Calculated properties

A surface Ge atom (bonded to 3 Ge, and to Hf of the adsorbate; 0.3 Å below the adsorbate-free surface's top heavy atom) beside the adsorbed product of the step Hf(NMe2)4 → Hf(NMe2)3* + NMe2* on bare Ge(100) p(2×2) surface with tilted dimers (coverage = 0.78/nm2) was studied in r2SCAN+rVV10 (remark: the product may have lower forms), where its shortest bond length Ge-Ge equals 2.46 Å, its longest bond length Ge-Ge equals 2.53 Å and its bond length Ge-Hf (to the adsorbate) equals 2.69 Å.